Calculated properties

the reaction Ru(chd)(CO)* → Ru(CO)* + chd* on Ru(10-11), chd: 1,3-cyclohexadiene
functional: rev-vdW-DF2
remark: this method missed its lab check; close to its periodic image, so may depend on the cell's size; the barrier may be too low, as DFT didn't follow the whole path; DFT didn't follow the whole path
Ea from the adsorbed reactant: 1.35 eV

the reaction SiF2(CH3)2* → SiF2CH3* + CH3* on Mo(110)
functional: optB88-vdW//rev-vdW-DF2
remark: the same calculation in rev-vdW-DF2 missed its lab check; DFT didn't follow the whole path
Ea from the adsorbed reactant: 0.73 eV
transition-state energy referenced to the vapor-phase reactant: 0.18 eV

splitting of CHC(CH)OH* into co-products CHCOH* and CH* on the (111) face of nickel
functional: RPBE//rev-vdW-DF2
remark: the barrier may be too low, as DFT didn't follow the whole path
Ea from the adsorbed reactant: 0.86 eV

CHOH* → CH* + OH* on Si-terminated C54-TiSi2(111)
functional: RPBE//rev-vdW-DF2
Ea from the adsorbed reactant: 0.36 eV

the reaction CH2OH* → CHOH* + H* on Al/Ni-terminated NiAl(110)
functional: optB88-vdW//rev-vdW-DF2
remark: the same calculation in rev-vdW-DF2 missed its lab check
Ea from the adsorbed reactant: 0.82 eV

B–O bond cleavage in adsorbed BO, leaving B* and O*, on Al3Ta(110) with Al termination
functional: rev-vdW-DF2
remark: this method missed its lab check
Ea from the adsorbed reactant: 1.46 eV

C–H activation step C5H6(a) → C5H5(a) + H(a) on the Si-terminated (110) facet of Mo3Si
functional: optB88-vdW//rev-vdW-DF2
remark: the same calculation in rev-vdW-DF2 missed its lab check
Ea from the adsorbed reactant: 0.73 eV
transition-state energy referenced to the vapor-phase reactant: -0.50 eV

CH2CHCHC* → CHCHCHC* + H* on Ir(111)
functional: rev-vdW-DF2
remark: this method missed its lab check
Ea from the adsorbed reactant: 0.49 eV

the reaction Mo(N(CH3)2)3(NH)* → Mo(N(CH3)2)3* + NH* on Mo/N-terminated β-Mo2N(001)
functional: optB88-vdW//rev-vdW-DF2
remark: the same calculation in rev-vdW-DF2 missed its lab check
Ea from the adsorbed reactant: 1.08 eV

the reaction CH2C(O)CHCC* → CCCHCO* + CH2* on Co(0001)
functional: r2SCAN+rVV10//rev-vdW-DF2
remark: the same calculation in rev-vdW-DF2 missed its lab check
Ea from the adsorbed reactant: 0.66 eV

the reaction SiH2F* → SiH2* + F* on Si-terminated CoSi2(111)
functional: rev-vdW-DF2
remark: this method missed its lab check
Ea from the adsorbed reactant: 0.39 eV

the reaction Sc(cyclo[C(CH2)CHCHCHCH])(MeCp)2* → Sc(MeCp)2* + cyclo[C(CH2)CHCHCHCH]* on Al/Sc-terminated Al3Sc(111)
functional: rev-vdW-DF2
remark: this method missed its lab check; a bond is so stretched that an adsorbate may be little more than its pieces; the path may rise further; the path may not begin at the reactant's pose; only an estimate, as no saddle converged
Ea from the adsorbed reactant: 0.44 eV

Al–ligand bond scission on Al-terminated RuAl(100) (Al(CH3CH(CH2)CH3)Cl2* → AlCl2* + CH3CH(CH2)CH3*)
functional: r2SCAN+rVV10//rev-vdW-DF2
remark: the same calculation in rev-vdW-DF2 missed its lab check
Ea from the adsorbed reactant: 1.25 eV
transition-state energy referenced to the vapor-phase reactant: -1.21 eV

the reaction CH2NCH* → CH2NC* + H* on N-terminated ε-TaN(10-11)
functional: r2SCAN+rVV10//rev-vdW-DF2
remark: the same calculation in rev-vdW-DF2 missed its lab check; the barrier may be too low, as DFT didn't follow the whole path
Ea from the adsorbed reactant: 1.34 eV

the reaction SiF* → F* + Si* on Ru/Si-terminated CsCl-type RuSi(110)
functional: r2SCAN+rVV10//rev-vdW-DF2
remark: the same calculation in rev-vdW-DF2 missed its lab check
Ea from the adsorbed reactant: 1.29 eV

the reaction PH2* → PH* + H* on Ni/Si-terminated NiSi(010) (axes b < a < c)
functional: optB88-vdW//rev-vdW-DF2
remark: the same calculation in rev-vdW-DF2 missed its lab check
Ea from the adsorbed reactant: 0.25 eV